{"compound": "BaCuCrAs2", "space_group": "#119", "method": "HISS", "theoretical band-gap energy [eV]": 0.00}
{"compound": "Ga3SiCP2N", "space_group": "Pm", "method": "B3LYP", "theoretical band-gap energy [eV]": 1.79}
{"compound": "Zn2GaNO2", "space_group": "Cmc21", "method": "PBEsol", "polycrystalline shear wave velocity [km s⁻¹]": 3.134, "elastic-constant Debye temperature T_D [K]": 461.4}
{"compound": "Ti2NbMoC4", "space_group": "R-3m", "system": "(11-20) surface, 4.6 Å film", "method": "r2SCAN", "E_vac − E_F [eV]": 4.04}
{"compound": "Ti6PtSn2", "space_group": "#189", "system": "Pb substituting for Sn (PbSn), 1 in 6", "method": "r2SCAN", "lattice parameter a [Å]": 7.559, "c-axis length [Å]": 3.314, "average bond length at the dopant site (9 nearest neighbors) [Å]": 2.893, "ΔV/V (per-atom volumes) [%]": 0.552}
{"compound": "CoO8Cl2", "system": "S substituting for Cl (SCl) in a sheet, 1 in 6", "method": "r2SCAN+rVV10", "remark": "doubtful", "E_vac − E_CBM [eV]": 7.56}
{"compound": "(100) NaIO3 surface", "space_group": "#62", "system": "6.4 Å film", "method": "HSEsol", "E_vac − E_CBM [eV]": 2.80}
{"compound": "ordered K1.5Na0.5ZnSn", "space_group": "#6", "system": "neutral K monovacancy (VK) (site 2 of 3), 32-atom cell", "method": "B3LYP", "remark": "doubtful: the k-mesh, or the interpolation on it, may be too coarse", "theoretical widest band gap in the vicinity of the Fermi level [eV]": 0.499, "theoretical electronic gap between occupied and empty levels [eV]": 0.499, "total spin magnetic moment of the cell [μ_B]": 1}
{"compound": "ordered Mg0.375Zn0.625S", "space_group": "#156", "system": "As substituting for S (AsS) (site 5 of 8), 1 in 24", "method": "r2SCAN+D3(BJ)", "remark": "doubtful: it includes the strain energy of another functional's geometry", "substitution energy [eV]": 3.92}
{"compound": "(010) β-AgGaO2 surface", "system": "14.2 Å film", "method": "EV93", "ionization potential [eV]": 5.33}
{"compound": "GaAl4As4Sb", "space_group": "Cm", "method": "HSE06", "theoretical band-gap energy [eV]": 1.02}
{"compound": "Ti2TaAl9", "space_group": "#69", "system": "neutral Al monovacancy (VAl) (site 2 of 4), 36-atom cell, from the pure elements", "method": "OFR2", "remark": "doubtful: it includes the strain energy of another functional's geometry", "ΔE_f [eV]": 2.73}
{"compound": "CaF2", "space_group": "#62", "system": "Er substituting for Ca (ErCa), 1 in 8", "method": "TM", "total spin magnetic moment of the cell [μ_B]": 2.093, "largest atomic spin magnetic moment [μ_B]": 2.116}
{"compound": "(110) CsSnS3 surface", "space_group": "#2", "system": "14.4 Å film", "method": "r2SCAN", "ionization potential [eV]": 5.43}
{"compound": "Ta3In", "space_group": "#223", "system": "Mg substituting for In (MgIn), 1 in 8", "method": "SG4", "D(E) averaged from about 0.4 eV below to about 0.4 eV above E_F [states/eV per atom]": 1.224}
{"compound": "(110) LaScPd2 surface", "space_group": "#123", "system": "9.5 Å film", "method": "r2SCAN", "E_vac − E_F [eV]": 2.90}
{"compound": "La6Sc3CoPt5", "space_group": "#12", "system": "far pair", "method": "PBEsol", "D(E) averaged from about 0.4 eV below to about 0.4 eV above E_F [states/eV per atom]": 0.988, "energy of the pair relative to the two isolated defects [eV]": -0.003}
{"compound": "Ta3Si2", "space_group": "#127", "system": "Sn substituting for Si (SnSi), 1 in 12", "method": "PBEsol", "D(E) averaged from about 0.4 eV below to about 0.4 eV above E_F [states/eV per atom]": 0.527}
{"compound": "KCuTe", "space_group": "#187", "method": "LDA", "effective mass of electrons [mₑ]": 0.09}
{"compound": "Ba5Ge2Bi", "space_group": "#69", "system": "As substituting for Ge (AsGe), 1 in 8", "method": "r2SCAN", "lattice parameter a [Å]": 12.39, "cell parameter along the b axis [Å]": 12.99, "c-axis length [Å]": 16.00, "average distance from the impurity site to its closest neighbour [Å]": 3.256, "ΔV/V (per-atom volumes) [%]": 0.155}
{"compound": "(100) Ti6IrCo surface", "space_group": "#139", "system": "4.3 Å film", "method": "PET-OMat-S (machine-learned potential)", "surface energy [J/m²]": 1.56}
{"compound": "LaCuCoP2", "space_group": "I-4m2", "system": "(100) surface, 3.9 Å film", "method": "HSEsol", "theoretical band-gap energy [eV]": 0.00}
{"compound": "(010) CsVCl6 surface", "space_group": "#12", "system": "13.8 Å film", "method": "WC", "theoretical band-gap energy [eV]": 0.83}
{"compound": "Na2AgP", "space_group": "#63", "system": "Pb substituting for Na (PbNa), 1 in 16", "method": "PBEsol", "substitution energy [eV]": 1.28}